DFT results

With r²SCAN, we obtain for rhombohedral Fe-Co compound Fe₇Co(112̄0) surface [R3̄m] (outermost layer Fe₇Co, subsurface Fe₇Co) a local magnetic moment of the topmost Fe atoms of 2.97 μ_B and a local magnetic moment of the topmost Co atoms of 1.95 μ_B. Calculations on orthorhombic vanadium monoxide(121) surface [Pmmn] (outermost layer VO, subsurface VO) with r2SCAN+U yield a local magnetic moment of the topmost V atoms of 2.08 μ_B. With r2SCAN+U, we obtain for the (0001) surface of trigonal barium manganese iridium oxide (BaMnIrO₆) [P312] (outermost layer half a layer of Ba, subsurface 3 O) a local magnetic moment of the topmost Mn atoms of 2.55 μ_B and a local magnetic moment of the topmost Ir atoms of 1.06 μ_B. Calculations on cubic Rb₂KFeF₆(110) surface (outermost layer 2 F, subsurface Rb₂KFeF₂) with r2SCAN+U yield a local magnetic moment of the topmost Fe atoms of 4.04 μ_B. With r2SCAN+U+rVV10, we obtain for CdI2-type vanadium diiodide(0001) surface [P3̄m1] (outermost layer I, subsurface V) a local magnetic moment of the topmost V atoms of 2.70 μ_B. Calculations on tetragonal U-Co-Ga compound UCoGa₅(112) surface [P4/mmm] (outermost layer 2 Ga, subsurface UCoGa) with r²SCAN yield a local magnetic moment of the topmost Co atoms of 1.08 μ_B and a local magnetic moment of the topmost U atoms of 2.43 μ_B. With r²SCAN, we obtain for the (011) surface of orthorhombic cerium ytterbium sulfide (CeYbS₃) [Cmcm] (outermost layer S, subsurface S, S and Ce₂Yb₂) a local magnetic moment of the topmost Ce atoms of 0.59 μ_B and a local magnetic moment of the topmost Yb atoms of 0.57 μ_B. Calculations on β-TiIr(100) surface [Pm3̄m] (outermost layer half a layer of Ti, subsurface Ir) with r²SCAN yield a local magnetic moment of the topmost Ir atoms of 0.02 μ_B. With r²SCAN, we obtain for tetragonal V-Pt compound VPt(001) surface [P4/mmm] (outermost layer half a layer of Pt, subsurface V) a local magnetic moment of the topmost V atoms of 1.52 μ_B. Calculations on the (001) surface of orthorhombic uranium palladium germanide (UPdGe) [Pnma] (outermost layer PdGe, subsurface U) with r²SCAN yield a local magnetic moment of the topmost U atoms of 2.53 μ_B. With r²SCAN, we obtain for tetragonal Co-Pd compound CoPd₈(110) surface [I4/mmm] (outermost layer 3 Pd, subsurface CoPd₂) a local magnetic moment of the topmost Pd atoms of 0.25 μ_B and a local magnetic moment of the topmost Co atoms of 2.40 μ_B. Calculations on triclinic Na₂Ir(OH)₆(111) surface [P1̄] (outermost layer 3 H, subsurface 3 O) with r2SCAN+rVV10 yield a local magnetic moment of the topmost Ir atoms of 0.49 μ_B.